First-principles data

| Formula | Space group | Case | Theory | Remark | Result |
|---|---|---|---|---|---|
| Ti4Ga5Sn | P4/m | Ge substituting for Ga (next to 5 Ga, 1 Sn and 6 Ti), 1 in 15 | r²SCAN | - | a-axis length 6.378 Å; unit cell dimension c 3.996 Å; average distance from the impurity site to the 12 nearest atoms 2.845 Å; ΔV_atom/V_atom 0.217 % |
| orthorhombic FGaS | Pnnm, orthorhombic | ultrathin sheet, 2 layers thick | HISS | - | electron affinity (EA) 4.38 eV |
| hexagonal Al3LaPd2 | P6/mmm, hexagonal | neutral aluminum vacancy, 36 atoms/cell | BEEF-vdW | - | DOS within ~0.4 eV of E_F 0.506 states/eV per atom |
| Cd6S2SeTe3 | P3m1 | neutral Te-on-S antisite (site 2 of 2), 36-atom cell | B3LYP | - | theoretical widest band gap in the vicinity of the Fermi level 1.310 eV; theoretical gap between the highest occupied and lowest unoccupied levels 1.310 eV |
| monoclinic Ni7Zn3(100) surface | C2/m, monoclinic | film 12.4 angstroms in thickness | HSE06 | - | theoretical electronic band gap 0.00 eV |
| GeNi6Zn2 | - | thin (10-10)-oriented layer, roughly 12 angstroms thick, using the ordered phase's crystallographic axes, outermost nickel atoms replaced by gold | vdW-DF3-opt1 | - | DOS within ~0.2 eV of E_F 0.660 states/eV per atom |
| CaLa2P | - | thin (11-20)-oriented layer, roughly 8 angstroms thick, using the ordered phase's crystallographic axes, outermost calcium atoms replaced by magnesium | HSE12s+SOC | doubtful: this k-mesh is coarse for a metal | work function φ 2.75 eV |
| tetragonal MoTi4(100) surface | I4/m, tetragonal | film 10.7 angstroms in thickness | r²SCAN | - | work function φ 3.75 eV |
| Ti7CN6 | C2/m | neutral Ti vacancy (site 3 of 4), 42-atom cell | HSE06 | - | DOS within ~0.4 eV of E_F 0.247 states/eV per atom |
| orthorhombic BaGe2Ru2 | Fddd, orthorhombic | neutral germanium vacancy, 30-atom cell, chemical potentials of the pure elements | PET-MAD-S 1.6 (machine-learned potential) | - | formation enthalpy 4.18 eV |
| FePt8 | - | thin (100)-oriented layer, ~8 Å slab cut parallel to {110} of the cubic parent structure, with Cu occupying the outermost Pt sites | HSE06 | - | DOS within ~0.2 eV of E_F 0.358 states/eV per atom; spin polarization near E_F -0.03 %; maximum spin magnetic moment on a single atom 3.554 μ_B |
| orthorhombic ordered Ta0.25Nb0.75O2(001) surface | Immm, orthorhombic | film 3.5 angstroms in thickness | HSE06 | - | DOS within ~0.2 eV of E_F 0.296 states/eV per atom |
| monoclinic ordered In0.25Ga0.75As0.5Sb0.5 | Cm, monoclinic | - | PBEsol | - | cell volume per atom 27.0 Å^3/atom |
| cubic ordered Ta0.5Nb0.5W(110) surface | Fm-3m, cubic | film 9.1 angstroms in thickness | HISS | - | DOS within ~0.2 eV of E_F 0.683 states/eV per atom |
| RuCo | R-3m | Ag substituting for Ru (next to 6 Co and 6 Ru), 6.25% Ag | r²SCAN+rVV10 | - | DOS within ~0.4 eV of E_F 1.012 states/eV per atom; spin polarization near E_F -22.41 %; net μ_spin per cell 40.07 μ_B; maximum spin magnetic moment on a single atom 2.064 μ_B |
| tetragonal Mg2Sn5 | P4/mbm, tetragonal | - | PBEsol | - | bulk elastic modulus 50 GPa |